compound, space group, system, method, remark, result
4H-carborundum, -, "nitrogen at an interstitial site, total spin moment of 0 μB in the +1 charge state and 1 μB in the 0 charge state", DD-r2SCAN + one-dimensional multiphonon theory with HSE06 coupling, "depends on where the coupling is taken; such values missed their lab check badly, and real capture can be far faster", "hole-capture cross section of the 0 charge state at 300 K, direct multiphonon process 1.1e-16 cm²"
monoclinic HfO2, P21/c, "interstitial H next to interstitial N, net spin 0 μB at charge 0 and 1 μB at charge -1", r2SCAN + one-dimensional multiphonon theory with HSE06 coupling, "one charge is never the lowest (negative U); the host also self-traps holes; other routes probably dominate; such values missed their lab check badly, and real capture can be far faster", "hole-capture cross section of the -1 charge state at 300 K, direct multiphonon process 1e-17 cm²"